Calculated properties

Formula & System & Functional & Remark & Enthalpy at 298 K with respect to the infinitely separated reactants [kJ mol⁻¹] \\
\hline
the reactant complex of the gas-phase abstraction Ir(MeCp)(chd) + CH3 → Ir(cyclo[CH2CHCHCHCHCH])(MeCp) + CH4 & doublet; chd: 1,3-cyclohexadiene & PBE0-D3(BJ)//ωB97X-D3(BJ) & not checked against measurements & -5.3 \\
gas-phase WOCl$_{4}$···SiH(CH$_{3}$)$_{3}$ adduct formed prior to ligand exchange to WH(O)Cl$_{3}$ and SiCl(CH$_{3}$)$_{3}$ & singlet & r²SCAN-D4//ωB97X-D3(BJ) & not checked against measurements & -35.0 \\
product complex of the gas-phase silylation Ni(CH2CHCH2)Cp + Si2H6 → Ni(SiH3)Cp + SiH3CH2CHCH2 & singlet & r²SCAN-D4//ωB97X-D3(BJ) & not checked against measurements & -69.4 \\
product complex (PC) for the ligand exchange Ga(CH$_{3}$)$_{3}$(g) + SiH$_{2}$I$_{2}$(g) → Ga(CH$_{3}$)$_{2}$I(g) + SiH$_{2}$ICH$_{3}$(g) & singlet & PBE0-D3(BJ)//ωB97X-D3(BJ) & not checked against measurements & -122.7 \\
PtCl2(CO)2···N2H4 precursor complex on the gas-phase protolysis pathway to Pt(NH2NH)Cl(CO)2 + HCl & singlet state & ωB97M-V//ωB97X-D3(BJ) & not checked against measurements & -28.3 \\
reactant complex of the gas-phase reaction Mo(MeCp)(CO)(NO) + HOSiH2OSiH2OH → MoH(OSiH2OSiH2OH)(MeCp)(CO)(NO) & singlet; second reactant: a molecular model of a pair of neighbouring silanols; surface modeled: silica & r²SCAN-D4//ωB97X-D3(BJ) & not checked against measurements & -175.2 \\
the reactant complex of the gas-phase reaction SiCl3(CH2CH2CH3) + Si(OCH3)(OSiH3)3 → SiCl2(OCH3)(CH2CH2CH3) + SiCl(OSiH3)3 & singlet; second reactant: a molecular model of a methoxy group; surface modeled: silica & PW6B95-D3(BJ)//ωB97X-D3(BJ) & not checked against measurements & -32.2 \\
complex formed between Al(CH$_{3}$)$_{2}$Cl and CH$_{3}$ prior to the gas-phase abstraction yielding Al(CH$_{3}$)$_{2}$ and CH$_{3}$Cl & doublet & r²SCAN-D4//ωB97X-D3(BJ) & not checked against measurements & -33.9 \\
pre-reactive complex in the gas-phase insertion reaction of HfCl$_{4}$ with SiCl$_{2}$ to give Hf(SiCl$_{3}$)Cl$_{3}$ & singlet & PBE0-D3(BJ)//ωB97X-D3(BJ) & not checked against measurements & -70.7 \\
gas-phase Co(CH$_{2}$CHCH$_{2}$)(CO)$_{3}$···Zn(C$_{2}$H$_{5}$)$_{2}$ adduct formed prior to ligand exchange to Co(C$_{2}$H$_{5}$)(CO)$_{3}$ and Zn(CH$_{2}$CHCH$_{2}$)(C$_{2}$H$_{5}$) & singlet & ωB97M-V//ωB97X-D3(BJ) & not checked against measurements & 21.4 \\
the reactant complex of the gas-phase protolysis ZrCl4 + H2O2 → Zr(OOH)Cl3 + HCl & singlet & PBE0-D3(BJ)//ωB97X-D3(BJ) & not checked against measurements & -55.4 \\
the product complex of the gas-phase reaction Si(CH3)2(N(CH3)2)2 + Si(CH3)(OSiH3)3 → Si(CH3)3(N(CH3)2) + Si(OSiH3)3(N(CH3)2) & singlet; second reactant: a molecular model of a methyl; surface modeled: a low-k organosilicate & PW6B95-D3(BJ)//ωB97X-D3(BJ) & not checked against measurements & -25.4 \\
product complex (PC) for the ligand exchange Si(OCH$_{3}$)$_{4}$(g) + Al(CH$_{3}$)$_{3}$(g) → Si(CH$_{3}$)(OCH$_{3}$)$_{3}$(g) + Al(CH$_{3}$O)(CH$_{3}$)$_{2}$(g) & singlet & PW6B95-D3(BJ)//ωB97X-D3(BJ) & not checked against measurements & -123.1 \\
product complex of the gas-phase reaction MoH2Cp2 + Si(NH2)4 → MoH(NH2)Cp2 + SiH(NH2)3 & singlet; second reactant: a molecular model of an amino group; surface modeled: silicon nitride & PW6B95-D3(BJ)//ωB97X-D3(BJ) & not checked against measurements & 104.9 \\
pre-reactive complex in the gas-phase insertion reaction of TiF$_{4}$ with SiF$_{2}$ to give Ti(SiF$_{3}$)F$_{3}$ & singlet & r²SCAN-D4//ωB97X-D3(BJ) & not checked against measurements & -30.7 \\
entrance-channel complex of the gas-phase Ru(CO)$_{4}$ + SiH$_{2}$Cl$_{2}$ → RuH(SiHCl$_{2}$)(CO)$_{4}$ oxidative addition & singlet & PBE0-D3(BJ)//ωB97X-D3(BJ) & not checked against measurements & -30.4 \\
pre-addition complex of RuOF$_{4}$ with H$_{2}$O en route to Ru(OH)$_{2}$F$_{4}$ in the gas phase & singlet & ωB97M-V//ωB97X-D3(BJ) (ωB97X-V for some structures) & not checked against measurements & -49.9 \\
an intermediate of the gas-phase ligand exchange HfCl4 + AlH3 → HfHCl3 + AlH2Cl & singlet, with both the old and the new bonds & ωB97M-V//ωB97X-D3(BJ) & not checked against measurements & -100.5 \\
the product complex of the gas-phase protolysis CoCp2 + N2H4 → Co(NH2NH)Cp + CpH & doublet & PBE0-D3(BJ)//ωB97X-D3(BJ) & not checked against measurements & 72.5 \\
intermediate of the gas-phase reaction MoOF4 + HOSiH2OSiH2OH → MoO(OSiH2OSiH2OH)F3 + HF & singlet, whose only reacting bonds are the old H-O and the new H-F, off the path; path: proton relay through the neighboring OH; second reactant: a molecular model of a pair of neighbouring silanols; surface modeled: silica & PBE0-D3(BJ)//ωB97X-D3(BJ) & not checked against measurements & -83.7 \\
intermediate species in the vapor-phase reaction between RhCl(CO)$_{2}$ and Si$_{2}$Cl$_{6}$ that yields Rh(SiCl$_{3}$)(CO)$_{2}$ and SiCl$_{4}$ & singlet, whose only reacting bonds are the old Rh-Cl and the new Rh-Si & PBE0-D3(BJ)//ωB97X-D3(BJ) & not checked against measurements & -118.9 \\
reactant complex of the gas-phase protolysis MnCp2 + N2H4 → Mn(NH2NH)Cp + CpH & sextet & ωB97M-V//ωB97X-D3(BJ) & not checked against measurements; a ground state's spin is unsure & -44.6 \\
prereaction complex for gas-phase formation of Mo(CH$_{3}$O)Cl$_{4}$ and HCl from MoCl$_{5}$ and CH$_{3}$OH by protonolysis & doublet & PBE0-D3(BJ)//ωB97X-D3(BJ) & not checked against measurements & -63.6 \\
the product complex of the gas-phase reaction RuO4 + Si(OSiH3)3 → RuO3 + Si(O)(OSiH3)3 & doublet; second reactant: a molecular model of an E′ centre, which is a threefold Si with an unpaired electron; surface modeled: silica & PW6B95-D3(BJ)//ωB97X-D3(BJ) & not checked against measurements & -402.5 \\
the reactant complex of the gas-phase reaction SiCl(CH3)3 + Si(OOH)(OSiH3)3 → Si(CH3)3(OOSi(OSiH3)3) + HCl & singlet; second reactant: a molecular model of a hydroperoxide; surface modeled: silica & PW6B95-D3(BJ)//ωB97X-D3(BJ) & not checked against measurements & -31.1 \\
prereaction complex for gas-phase formation of Nb(HCOO)Br$_{4}$ and HBr from NbBr$_{5}$ and HCOOH by protonolysis & singlet & PBE0-D3(BJ)//ωB97X-D3(BJ) & not checked against measurements & -68.8 \\
the reactant complex of the gas-phase insertion SiHCl3 + SiH2 → SiH2ClSiHCl2 & singlet & PBE0-D3(BJ)//ωB97X-D3(BJ) & not checked against measurements & -39.3 \\
entrance-channel complex of the gas-phase RhCl(CO) + SiH$_{2}$Cl$_{2}$ → Rh(SiH$_{2}$Cl)Cl$_{2}$(CO) oxidative addition & triplet & r²SCAN-D4//ωB97X-D3(BJ) & not checked against measurements & -47.1 \\
gas-phase GaF$_{3}$···SiH$_{2}$Cl$_{2}$ adduct formed prior to ligand exchange to GaClF$_{2}$ and SiH$_{2}$ClF & singlet & PW6B95-D3(BJ)//ωB97X-D3(BJ) & not checked against measurements & -54.4 \\
product complex (PC) for the ligand exchange TiF$_{4}$(g) + AlH$_{3}$(g) → TiHF$_{3}$(g) + AlH$_{2}$F(g) & singlet & PW6B95-D3(BJ)//ωB97X-D3(BJ) & not checked against measurements & -107.9 \\
reactant complex of the gas-phase abstraction Pt(MeCp)(CH3)3 + NH2 → Pt(cyclo[C(CH2)CHCHCHCH])(CH3)3 + NH3 & doublet & PW6B95-D3(BJ)//ωB97X-D3(BJ) & not checked against measurements & -11.2 \\
reactant complex of the gas-phase reaction HfCp2Cl2 + Si(NH2)3 → HfCp2Cl + SiCl(NH2)3 & doublet; second reactant: a molecular model of a K centre, which is a threefold Si with an unpaired electron; surface modeled: silicon nitride & r²SCAN-D4//ωB97X-D3(BJ) & not checked against measurements; strong spin-orbit coupling is left out & -20.5 \\